Simulation summary

compound & symmetry & case & functional & remark & ΔE_sub [eV] \\
\hline
LaVO4 & P21/c & W substituting for V, 1 in 4 & DFT-PBEsol & - & 2.55 \\
NaCu3V4O12 & Im-3 & Zn substituting for Cu, 1 in 6 & DFT-r2SCAN & - & -1.46 \\
CaAl2B2O7 & No. 155 & substitutional In on the Al site (In_Al), substitution level 1/8 & DFT-HSE06 & - & 4.74 \\
NiAs-type AlAs & - & substitutional Cr on the Al site (Cr_Al), substitution level 1/18 & DFT-r2SCAN & - & -0.14 \\
VPt3 & Pm-3m & Ni substituting for Pt, 1 in 24 & DFT-r2SCAN & doubtful & 0.35 \\
HfCuGaAl & No. 47 & substitutional In on the Ga site (In_Ga), substitution level 1/8 & DFT-HSE06 & - & 0.75 \\
Cu17In2 & R-3m & Li substituting for Cu (14-fold site), 1 in 34 & SevenNet-0 (machine-learned potential) & - & -0.49 \\
NbS3-I & P-1 & W substituting for Nb (site 2 of 2), 1 in 8 & vdW-DF2 & doubtful: it includes the strain energy of another functional's geometry & 2.43 \\
LaAgCdP2 & No. 156 & substitutional Mg on the Ag site (Mg_Ag), substitution level 1/9 & DFT-HSE06 & doubtful: it includes the strain energy of another functional's geometry & -0.35 \\
Zr5InPb3 & No. 193 & substitutional Na on the Zr site (Na_Zr) (7-fold site), substitution level 1/20 & DFT-r2SCAN & - & 1.29 \\
Mg5Sc3 & Cmmm & Ta substituting for Sc (14-fold site), 1 in 12 & DFT (LDA) & doubtful: it includes the strain energy of another functional's geometry & 1.56 \\
Pt5S4Se3Te3 & No. 1 & substitutional P on the S site (P_S) (site 4 of 4), substitution level 1/8 & rVV10 & - & 0.50 \\
MnAl2 & No. 63 & substitutional Pb on the Al site (Pb_Al) (next to 6 Al and 6 Mn), substitution level 1/24 & r2SCAN+rVV10 & not the ground state; doubtful: it includes the strain energy of another functional's geometry & 2.30 \\
TaRu2In & No. 123 & substitutional Ge on the In site (Ge_In), substitution level 1/8 & DFT-PBEsol & doubtful & 0.35 \\
CdC4N2H4Cl2 & No. 12 & substitutional Br on the Cl site (Br_Cl), substitution level 1/4 & PET-OMat-S (machine-learned potential) & - & 0.43 \\
C15 TaV2 & Fd-3m & Sb substituting for Ta, 1 in 8 & DFT-HSE06 & - & 0.05 \\
BaMg5Au2 & No. 71 & substitutional Ca on the Mg site (Ca_Mg) (2-fold site), substitution level 1/20 & DFT-r2SCAN & - & 0.08 \\
Zr3Pt4Si4 & No. 12 & substitutional Bi on the Si site (Bi_Si) (next to 6 Pt and 3 Zr), substitution level 1/12 & r2SCAN+SOC & doubtful: it includes the strain energy of another functional's geometry & 3.25 \\
Mo3S2SeTe3 & No. 8 & substitutional Fe on the Mo site (Fe_Mo) (next to 1 S, 2 Se and 3 Te), substitution level 1/15 & PET-OMat-S (machine-learned potential) & doubtful: it includes the strain energy of another functional's geometry & 1.67 \\
GdFeO3-type YVO3 & - & substitutional P on the O site (P_O) (5-fold site), substitution level 1/24 & DFT-PBEsol & - & 6.24 \\
SnSbAs2 & R3m & Pb substituting for Sb, 1 in 7 & rVV10 & - & -0.02 \\
PdAu2Zn5 & No. 12 & substitutional Pt on the Pd site (Pt_Pd), substitution level 1/4 & N12 & doubtful: it includes the strain energy of another functional's geometry & -0.10 \\
InCu3Ga4O8 & No. 25 & substitutional Si on the Ga site (Si_Ga) (site 1 of 2), substitution level 1/8 & DFT (LDA) & doubtful: it includes the strain energy of another functional's geometry & -1.55 \\
Ba5Ga5Sn & No. 187 & substitutional As on the Sn site (As_Sn), substitution level 1/4 & DFT-HSE06 & - & -0.86 \\
Pt2Ga2Al & P-3m1 & Sn substituting for Ga, 1 in 18 & DFT-PBEsol & - & 0.59 \\
Hf2S & No. 194 & substitutional Nb on the Hf site (Nb_Hf), substitution level 1/16 & vdW-DF-C09 & doubtful: it includes the strain energy of another functional's geometry & 0.93 \\
FrSnTe3 & P-1 & Pb substituting for Sn, 1 in 6 & DFT-r2SCAN & - & 0.29 \\
Sc4InAlN6 & No. 156 & substitutional P on the N site (P_N) (site 1 of 6), substitution level 1/24 & DFT-PBEsol & - & 3.72 \\
Ge2BiSb3Te8 & No. 8 & substitutional Hg on the Sb site (Hg_Sb) (site 2 of 3), substitution level 1/9 & DFT-r2SCAN & doubtful: it includes the strain energy of another functional's geometry & 0.21 \\
Ga5Al3N7P & No. 156 & substitutional In on the Ga site (In_Ga) (site 3 of 5), substitution level 1/15 & DFT-PBEsol & - & 1.35 \\
AuIn2 & No. 157 & substitutional Pd on the Au site (Pd_Au) (site 1 of 2), substitution level 1/9 & DFT-HSE06 & doubtful: it includes the strain energy of another functional's geometry & -0.95 \\
MgHfAs2 & No. 160 & substitutional Bi on the As site (Bi_As) (site 1 of 2), substitution level 1/32 & PET-OMAD-S (machine-learned potential) & - & 1.60 \\